Calculated properties

When a vacant oxygen site (VO) in argutite (germanium dioxide) (charge +1, spin 1/2, about C2v symmetry, nucleus: Ge with 6 O at 1.87 to 1.91 Å, 3.42 Å from the atom with the most spin, mean of 4 alike) is calculated with HSE06 (remark: this charge is never the stable one; the isotropic part lacks core polarization), the isotropic component of the germanium-73 hyperfine tensor is -10.6 MHz and the anisotropic ⁷³Ge hyperfine coupling constant b (A∥ = a + 2b) is -0.27 MHz.

When the surface reaction NH$_{3}$(ads) → NH$_{2}$(ads) + H(ads) on the Mo/N-terminated (001) plane of β-Mo$_{2}$N is calculated with optB88-vdW//rev-vdW-DF2 (remark: the same calculation in rev-vdW-DF2 missed its lab check), the apparent activation energy relative to the gas-phase reactant is -0.14 eV.

We ran r2SCAN+rVV10//rev-vdW-DF2 on the reaction Al(dmap)* → Al* + dmap* on Cu(111) (dmap: 1-dimethylamino-2-propoxide) (remark: the same calculation in rev-vdW-DF2 missed its lab check; the saddle has no imaginary mode on a rigid slab; DFT didn't follow the whole path) and found that its barrier height from the adsorbed reactant to the transition state is 2.02 eV.

When a slab model of the orthorhombic Pca21 Hf$_{0.5}$Zr$_{0.5}$O$_{2}$ (001) surface (free-standing, 6 cation layers) (polar axis c, Hf and Zr in alternate planes, with 2 × (OH⁻ added on the positive face and H⁺ added on the negative face) per 26 Å² cell, faces named by its polarization as cut) is calculated with r2SCAN+rVV10 (remark: not checked against measurements; the film left that phase as it relaxed, and what it became depends on the search), the average bond length in cation layer 1 from the positive polar surface is 2.115 Å, the average bond length in cation layer 2 from the positive polar surface is 2.130 Å, the average bond length in cation layer 3 from the positive polar surface is 2.133 Å, the average bond length in cation layer 4 from the positive polar surface is 2.133 Å, the average bond length in cation layer 5 from the positive polar surface is 2.130 Å and the average bond length in cation layer 6 from the positive polar surface is 2.115 Å.

We ran rev-vdW-DF2//r2SCAN+rVV10 on the removal of one surface atom as H2O(g) on rearranged form of fluorinated monoclinic ZrO2(-111), with F, after adsorbing 6.0 HF per nm² (1.33 nm² cell) (remark: not checked against measurements; a rebuilt layer, which a real surface needn't reach; an upper bound) and found that its ΔE$_{removal}$ at the most favorable site found, with any ligands drawn from the surface is 1.49 eV.

When Ta(NMe2)5 adsorbed on bare Ge(100), with buckled dimers (p(2×2)) (coverage 0.78 per nm², reacted: split into TaC8H24N4 (on Ge) and C2H6N (on Ge), 1 Ta-N bond opened) is calculated with rev-vdW-DF2//r2SCAN+rVV10 (remark: the same calculation in r2SCAN+rVV10 missed its lab check; other products may be lower), the adsorption energy of the reacted state relative to the gas-phase molecule (negative if exothermic) is -1.63 eV.

We ran harmonic transition-state theory on optB88-vdW//rev-vdW-DF2 on the MoO$_{2}$Cl$_{2}$ + Si → MoO$_{2}$Cl + SiCl reaction with all species adsorbed on Mo(111) (remark: the same calculation in rev-vdW-DF2 missed its lab check on barriers) and found that its common logarithm of the rate constant of the forward reaction in s⁻¹ per site, at 200 °C and unit coverages is 7.4, its common logarithm of the rate constant of the forward reaction in s⁻¹ per site, at 300 °C and unit coverages is 8.6 and its common logarithm of the rate constant of the forward reaction in s⁻¹ per site, at 400 °C and unit coverages is 9.5.

We ran r2SCAN with a full core hole on an O atom (neighbours Ga at 1.88 Å (which has 4 O), Ga at 1.94 Å (4 O), Zn at 2.18 Å (4 O), In at 2.31 Å (5 O); 2.68 Å from the defect) at an O vacancy (charge +2; the missing O was bonded to 1 In, 2 Ga and 1 Zn; nearest metals In at 2.2 Å, Zn at 2.4 Å, Ga at 2.5 Å, Ga at 2.8 Å and In at 3.1 Å) in a-InGaZnO$_{4}$ (cooling rate 3 K/ps) (broadening width 1 eV, energies corrected to reproduce the experimental peak in ZnO) (remark: not checked against measurements; a learned potential made the glass) and found that its maximum cross-section σ$_{max}$ of the 1st of 3 O K-edge absorption peaks is 1.24 Mb, its O K-edge XAS intensity at the top of peak 2 of 3 (as a cross section) is 0.78 Mb and its σ$_{peak}$ (O K-edge XAS, peak 3 of 3) is 0.41 Mb.

When nitrogen-site fluorine (FN) in wurtzite gallium nitride [P6$_{3}$mc] (1×10²⁰ cm⁻³ of defects in the +2 charge state, neglecting phonon-carrier scattering) is calculated with PBEsol (partly with r2SCAN force constants) + T-matrix and Boltzmann transport (remark: the same calculation in r2SCAN missed its lab check on dopants that give free carriers; the defect's scattering is probably a little low), the mean phonon-defect scattering rate τ⁻¹ at 1 THz from the force-constant perturbation V$_{K}$ alone is 0.060 ns⁻¹, the mean phonon-defect scattering rate τ⁻¹ at 1.5 THz from the force-constant perturbation V$_{K}$ alone is 0.37 ns⁻¹, the mean phonon-defect scattering rate τ⁻¹ at 2 THz from the force-constant perturbation V$_{K}$ alone is 1.6 ns⁻¹, the mean phonon-defect scattering rate τ⁻¹ at 3 THz from the force-constant perturbation V$_{K}$ alone is 57 ns⁻¹, the mean phonon-defect scattering rate τ⁻¹ at 4 THz from the force-constant perturbation V$_{K}$ alone is 74 ns⁻¹ and the mean phonon-defect scattering rate τ⁻¹ at 6 THz from the force-constant perturbation V$_{K}$ alone is 60 ns⁻¹.

When an isolated pair of neutral Mn and Hg atoms (lowest electronic state found) is calculated with scalar-relativistic r2SCAN, the relative energy E$_{rel}$ of the second-lowest vs. the lowest electronic configuration found at 0.3 Å is 0.03 eV, the relative energy E$_{rel}$ of the second-lowest vs. the lowest electronic configuration found at 0.6 Å is 0.02 eV, the relative energy E$_{rel}$ of the second-lowest vs. the lowest electronic configuration found at 0.7 Å is 0.07 eV, the relative energy E$_{rel}$ of the second-lowest vs. the lowest electronic configuration found at 0.8 Å is 0.02 eV, the relative energy E$_{rel}$ of the second-lowest vs. the lowest electronic configuration found at 0.9 Å is 0.11 eV and the relative energy E$_{rel}$ of the second-lowest vs. the lowest electronic configuration found at 1 Å is 0.42 eV.

When one He atom in amorphous HfSiO4 (at one cell's bottleneck, in a ring of 3 Hf, 2 Si and 5 O atoms, centred 2.01 Å from the nearest atom of the undisturbed glass, closest contact He to O 2.28 Å) is calculated with PBE0-D3(BJ) on r2SCAN+rVV10 geometries (remark: not checked against measurements; a learned potential made the glass), the energy barrier for permeation from the gas phase to the highest saddle point on the most favourable path through the glass is 0.50 eV and the overall diffusion barrier along the optimal minimum-energy path (MEP) through the glass, referenced to the lowest-energy site is 0.53 eV.

When gaseous AlMe(iPr) (name: isopropyl(methyl)aluminium) is calculated with ωB97M-V//ωB97X-D3(BJ), the adiabatic ionization potential is 5.90 eV.

When the initial uptake of bis(ethylcyclopentadienyl)ruthenium after the inhibitor hexafluoroacetylacetone (enol) (100 Pa; a layer with a one-molecule gap in each cell wherever it stays) on bare Ru(0001) versus methylated amorphous SiO$_{2}$ (SiOCH model) with 2.8 Si-CH$_{3}$ per nm² and 1.4 OH per nm² (precursor pressure of 10 Pa) is calculated with transition-state theory on rev-vdW-DF2//r2SCAN+rVV10 (no better than guessing on published processes) (remark: this method missed its lab check on sticking probabilities; first steps on ideal surfaces, not a film's selectivity; one patch of a glass that a learned potential made; the slab may have a lower form; this approach missed its lab check on selectivity; uptake on Ru(0001) may be too high; uptake on SiOCH may be too high), the log10 uptake rate on Ru(0001) minus log10 uptake rate on SiOCH at 250 °C is 17.8 and the log10 uptake rate on Ru(0001) minus log10 uptake rate on SiOCH at 350 °C is 15.0.

When a surface Si atom (bonded to 3 Si, and to I of the adsorbate; 1.9 Å below the adsorbate-free surface's top heavy atom) beside reacted SiH2I2 (split into ClH2ISi (with Cl from the slab, with no bond to the surface) and I (on Si)) on 2×1-reconstructed Si(100) slab with both atoms of every dimer singly Cl-terminated (adsorbed at an areal density of 0.85/nm²) is calculated with r2SCAN ΔSCF on r2SCAN+rVV10 geometries (remark: its lab check passed, but had no case like this; other products may be lower), the binding energy E$_{b}$ of the silicon 2p3/2 level with respect to the vacuum level of the surface without adsorbates (calibrated to one measured line) is 105.53 eV, the Si 2p3/2 CLS relative to the substrate component is 0.61 eV, the ΔBE_initial(Si 2p3/2) vs. substrate peak is 0.50 eV and the screening component of the substrate-referenced silicon 2p3/2 binding-energy shift is 0.11 eV.

When oxygen vacancy with incorporated sulfur near the interface of amorphous SiO$_{2}$ on amorphous InGaZnO$_{4}$, model 2 (distance from interface 1 into the amorphous InGaZnO$_{4}$: 6.6 Å) is calculated with TASK (remark: one site in one model; shallow levels aren't counted), the equilibrium charge state for E$_{F}$ = E$_{VBM}$ of a-InGaZnO$_{4}$ is 2 e and the q(E$_{F}$ = E$_{CBM}$), a-InGaZnO$_{4}$ is 0.00 e.

We ran r2SCAN+rVV10 on O atom adsorbed on the surface of a freestanding 1T-PtS$_{2}$ monolayer (remark: not checked against measurements) and found that its binding energy of the free neutral atom to the sheet (positive if bound) is 3.81 eV.

When wurtzite Al0.67Sc0.33N with Ca on 4.17% of the cation sites and O on 4.17% of the anion sites (stress-free, one quasi-random Al30Sc16Ca2N46O2 cell, uniform polarization reversal through the layered hexagonal structure) is calculated with r2SCAN+rVV10 (remark: not checked against measurements), the ferroelectric switching barrier is 91.2 meV per formula unit, the energy difference between the reversed and initial states at fixed dopant positions is 5.0 meV per formula unit and the P$_{s}$ = ΔP/2 along the c axis is 101.1 μC/cm².

When C on O's site in a stack of monoclinic HfO$_{2}$(010) between TiN(001) electrodes with 3.7 more O per nm² (mixed Hf/Ti site (2 Hf, 1 Ti), 2.2 Å from the electrode's outermost plane at interface 1, 9.4×10¹³ cm⁻²) is calculated with LAK (remark: one site in one model; not checked against measurements), the formation energy E$_{form}$ at the metal electrode's Fermi level (chemical potentials from graphite and the O$_{2}$ molecule) is 6.80 eV.

We ran r2SCAN+rVV10 on tricarbonyl(trimethylenemethane)ruthenium adsorbed on a full inhibitor layer of acetylacetone (enol) (bound by Hacac → C5H7O2* + ½ H2; 2.4 per nm²), less one molecule per cell, on clean Pt(111) (supercell area of 1.67 nm²) (remark: not checked against measurements) and found that its molecular adsorption energy (negative if bound) is -2.78 eV.

When the tin-hydrogen pair (Sn$_{\mathrm{Ga}}$–H$_{\mathrm{i}}$) in beta-gallium oxide [C2/m] (charge 0, at a 6-fold site of Ga, Cs symmetry, local vibrational mode: the 2nd highest of 3) is calculated with r²SCAN, the Δω$_{harm}$ (H→D at the defect) is -430.6 1/cm and the harmonic frequency ratio r = ω(H)/ω(D) for deuterium substitution of the defect's hydrogen is 1.392.

We ran CCSD(T)//ωB97X-D3(BJ) on the gas-phase dissociation SnH(NMe2) → Sn(NMe2) + H (remark: not checked against measurements) and found that its bond dissociation energy at 0 K is 2.72 eV.

When antipolar Pbca-Hf$_{0.5}$Zr$_{0.5}$O$_{2}$ with 3.12% of the host cations replaced by magnesium and 1.56% of the oxygen sites left vacant to compensate (epitaxially strained to the (001) plane of the polar phase at +2% biaxial strain, in its own lowest-energy orientation, single Zr$_{16}$Hf$_{15}$MgO$_{63}$ SQS) is calculated with HSE06 on r2SCAN+rVV10 geometries (remark: not checked against measurements), the total energy relative to the ferroelectric orthorhombic (Pca2_1) film is -12.5 meV per formula unit.

When Fe on Al's site in RuAl [Pm-3m] is calculated with RPBE + defect scattering theory (remark: not checked against measurements), the residual resistivity increase per at.% of defects, dilute limit is 6.02 μΩ cm per at.%.

We ran r2SCAN+rVV10 on the reaction N-H* + MoO2Cl2 → N-MoO2Cl* + HCl at a full inhibitor layer of trichloro(propyl)silane (bound by Si(nPr)Cl3 + H* → SiC3H7Cl2* + HCl; 2.6 per nm²), less one molecule per cell, on amorphous Si$_{3}$N$_{4}$ with 4.3 NH$_{2}$ and 4.3 NH per 100 Å² of surface (supercell area of 1.16 nm²) (remark: not checked against measurements; its edge-sharing tetrahedra may be unusually reactive; one patch of a glass that a learned potential made; the slab has a lower form) and found that its ΔE$_{rxn}$ (separated reactants → separated products) is 0.17 eV.

We ran r2SCAN+rVV10 on one Ir atom on free-standing monolayer 1H-WS2 with a vacancy of one W and three of its S neighbours (cut from the upper face) (where it lands from above) (remark: this method missed its lab check) and found that its z − z$_{mid}$, with z$_{mid}$ the mid-plane of the sheet is -0.38 Å.

When nitrogen-site arsenic (AsN) in wurtzite aluminum nitride [P6$_{3}$mc] (charge +3, spin 1/2, about C1 symmetry, nucleus: Al with 4 N at 1.86 to 1.91 Å, 4.97 Å from the atom with the most spin) is calculated with PBEsol on HSE06 geometries (remark: the sign means little, as η is near 1), the ²⁷Al quadrupolar coupling constant is -3.70 MHz.

We ran RPBE-D3//r2SCAN+rVV10 on SiMe3(NEt2) adsorbed on amorphous SiO2 with 4.1 OH per nm² (coverage 0.69 per nm², reacted: SiC7H20N (with H from the surface, unbound)) (remark: the same calculation in r2SCAN+rVV10 missed its lab check; one small patch, and a learned potential made the glass; the surface is metastable, as it has a lower form; other products may be lower) and found that its adsorption energy of the reacted state relative to the gas-phase molecule (negative if exothermic) is -1.16 eV.

When SiH$_{3}$F_ads → SiH$_{3}$_ads + F_ads on silicon-terminated tetragonal WSi$_{2}$(112) is calculated with optB88-vdW//rev-vdW-DF2 (remark: not checked against measurements), the reaction energy for separately adsorbed reactants and products is -1.20 eV.

When Hf-doped InGaZnO$_{4}$ (R3m, 25% of In sites substituted, 3.1×10²¹ cm⁻³) (Ga and Zn ordered into separate layers, periodic impurities in the neutral charge state, lattice vectors from r2SCAN before doping, SOC off) is calculated with TASK on r2SCAN geometries (remark: not checked against measurements), the penetration of the Fermi level into the rigid conduction band of the undoped host filled with as many electrons is 1.899 eV and the rigid-band density of states at the Fermi level of the undoped host at the same electron concentration is 3.3e+21 per eV per cm³.

We ran HSE06 ΔSCF on r2SCAN geometries on an In atom (neighbours O at 2.07, 2.09, 2.14, 2.19 and 2.24 Å; nearest metal In at 3.04 Å) in amorphous 1:1:2 indium-gallium-zinc oxide (melt-quench model no. 3, without defects) (remark: not checked against measurements; a learned potential made the glass) and found that its ΔE$_{B}$(In 3d) with respect to the pristine-film In average is 0.13 eV.

We ran transition-state theory with Eckart tunneling on PBE0-D3(BJ)//ωB97X-D3(BJ) (ωB97X-V for some structures) on the gas-phase silylation reaction WOF$_{4}$ + SiH$_{4}$ → WO(SiH$_{3}$)F$_{3}$ + HF (remark: not checked against measurements) and found that its base-10 logarithm of the limiting high-pressure rate constant k$_{∞}$ in cm³ molecule⁻¹ s⁻¹ at 100 °C is -37.1, its base-10 logarithm of the limiting high-pressure rate constant k$_{∞}$ in cm³ molecule⁻¹ s⁻¹ at 200 °C is -31.9, its base-10 logarithm of the limiting high-pressure rate constant k$_{∞}$ in cm³ molecule⁻¹ s⁻¹ at 300 °C is -28.5 and its base-10 logarithm of the limiting high-pressure rate constant k$_{∞}$ in cm³ molecule⁻¹ s⁻¹ at 400 °C is -26.0.

When the gas-phase reaction Ir(CH2CHCHCH2)Cp → Ir(CH2CHCHCH)Cp + H is calculated with r2SCAN+rVV10//PBE0-D3(BJ) (remark: not checked against measurements), the ΔH$_{rxn}$ at 298 K is 393.0 kJ mol⁻¹.